Sr2Pd3In in R-3m, No. 166, (20-25) surface plane by r2SCAN -> work function Φ 2.89 eV
La2CdGe3 in Pnma, No. 62 by r2SCAN -> smallest zone-centre mode Grüneisen parameter γi (ω > 50 cm⁻¹) 0.94, mode Grüneisen parameter of the highest-frequency zone-center phonon 1.26, frequency shift per unit pressure of the highest Gamma-point phonon 4.37 cm⁻¹ per GPa, highest zone-centre vibrational wavenumber excluding the longitudinal-optical (LO) shift 234 cm-1, dω/dP of the highest Raman-active mode 4.39 cm⁻¹ per GPa, bulk modulus under hydrostatic pressure 67 GPa
InAl2F9 in P-3c1, No. 165 by a fit to the RPA's screening (on r2SCAN's bands) -> range-separation parameter μ 1.46 Å⁻¹
Li2SrHfF8 in I-4, No. 82, spin-paired calculation by r2SCAN+U -> bulk modulus K 76 GPa
delafossite LuAgO2 by Boltzmann equation in r2SCAN -> coherence fraction κC/(κP + κC) at 300 K from r2SCAN BTE calculations 0.80 %, κL,max/κL,min at 300 K (r2SCAN, BTE) 1.25, minimum principal component of κph(300 K) from the BTE at the r²SCAN level 11.99 W/m·K, mean phonon Γ/ω at 300 K (r2SCAN BTE) 2.30 %, directionally averaged lattice thermal conductivity κL at 300 K from the r2SCAN phonon BTE 12.98 W/m·K, r2SCAN orientationally averaged lattice thermal conductivity κ_lat for 50 nm grains at 300 K 6.3 W/m·K
TmCuTe2 in R-3m, No. 166 by Boltzmann equation in the hybrid HSE06 -> off-diagonal share of the lattice thermal conductivity at 300 K in an HSE06 BTE calculation 3.00 %, anisotropy factor κ_lat(max)/κ_lat(min) at T = 300 K from the BTE with the HSE06 hybrid functional 1.14, lattice contribution to the thermal conductivity at 300 K, minimized over direction (Boltzmann equation, HSE06 hybrid functional) 2.40 W/m·K, average phonon linewidth-to-frequency ratio at 300 K from the Boltzmann transport equation with HSE06 4.20 %, orientationally averaged κph at T = 300 K from the BTE with HSE06 force constants 2.51 W/m·K, isotropically averaged κph for 20 nm grains at 300 K at the HSE06 level 1.04 W/m·K
defect chalcopyrite mercury gallium sulfide by strained cells' stresses (r2SCAN) -> AMSET input longitudinal modulus 75 GPa
CaPtO3 in Cmcm, No. 63, (001) surface plane by r2SCAN -> surface formation energy 1.74 J/m2
Ni2B in I4/mcm by r2SCAN -> transport spin polarisation Pt (negative for minority spin) 0.00 %, smallest principal value of the plasma frequency tensor 4.69 eV, free-carrier plasma frequency along the direction where it is highest 5.79 eV, ρλ figure of merit 7.8 10⁻¹⁶ Ω m², ρ × λ (best axis) 5.8 10⁻¹⁶ Ω m², resistivity scaling figure of merit ρ0 × λ (worst axis) 9.3 10⁻¹⁶ Ω m²
ScHf3 in P63/mmc by r2SCAN -> transport spin polarisation Pt (negative for minority spin) 0.00 %, smallest principal value of the plasma frequency tensor 3.08 eV, free-carrier plasma frequency along the direction where it is highest 3.31 eV, ρλ figure of merit 19.3 10⁻¹⁶ Ω m², ρ × λ (best axis) 16.5 10⁻¹⁶ Ω m², resistivity scaling figure of merit ρ0 × λ (worst axis) 21.1 10⁻¹⁶ Ω m²
Sr2CuO3 (distrontium copper trioxide) in Immm, No. 71 by HSE06 (remark: without scattering by spins) -> a-axis lattice thermal conductivity at 300 K (BTE, HSE06) 6.93 W/m·K, lattice contribution to the thermal conductivity along b at 300 K (Boltzmann transport, HSE06 hybrid functional) 9.59 W/m·K, lattice thermal conductivity along the c axis at 300 K (BTE, HSE06) 8.18 W/m·K, isotropic average of κl at 300 K in the absence of isotopic disorder (HSE06 Boltzmann transport calculation) 8.27 W/m·K, lattice contribution to the thermal conductivity at 300 K, maximum over all directions (Boltzmann transport, HSE06) 9.59 W/m·K
Sc5Ge4 in Pnma, (100) surface by r2SCAN -> work function Φ 3.70 eV
RaSrTi2O6 in I4mm, No. 107 by r2SCAN+rVV10 -> crystallographic density Dx 6.61 g/cc, E_compound − E_competing phases 27 meV atom⁻¹, atomisation energy per atom 6.48 eV per atom
Ag2HgSiS4 in I-42m, No. 121 by r2SCAN -> shear elastic modulus 17 GPa, elastic modulus (E) 46 GPa
Sc4In3Al in P4/mmm, No. 123 by r2SCAN, for the best-conducting or the mean polarisation (remark: above a zero of ε1 at 1.38 eV that is too damped to count) -> lowest plasmon energy for the most conductive or the average polarisation 13.83 eV
ZnGaAlO4 in Imma, No. 74 by r2SCAN -> magnetization M 0.00 Bohr magnetons per atom
Y4Sb3Te in Pmmm, No. 47 by PBEsol -> bulk modulus K 67 GPa
SrPd4As2 in Cmmm, No. 65 by r2SCAN -> magnetization M 0.00 Bohr magnetons per atom
wurtzite ZnO in P63mc by r2SCAN with independent particles and HSE06's gap, at long wavelengths -> static birefringence Δn (IPA) 0.009, independent-particle refractive index in the long-wavelength limit 1.95 [experimental value: size of the birefringence = 0.016 (hexagonal, at 589 nm), refractive index = 2.013 (zincite, at 589 nm)]
Rb2Te5 in C2/m by G0W0 with spin-orbit coupling -> calculated VBM–CBM gap 0.99 eV
Ti4O3N in Pm-3m, No. 221 by Meep, on r2SCAN -> extinction ratio of the wire-grid polariser at a wavelength of 248 nm 4.0 dB, WGP transmission T (λ = 248 nm) 69 %
tetragonal moly disilicide by r2SCAN -> shear elastic modulus 196 GPa, elastic modulus (E) 454 GPa [experimental value: shear modulus = 166.5 GPa (tetragonal, about 96% dense, 6.041 g/cc), Young's modulus = 407 GPa]
Sr3Ta2O8 in R-3m, (11-23) surface by r2SCAN -> ionisation energy 6.05 eV
AgOF in P-1 by r2SCAN -> crystallographic density Dx 5.28 g/cc, E_compound − E_competing phases 48 meV atom⁻¹, atomisation energy per atom 2.93 eV per atom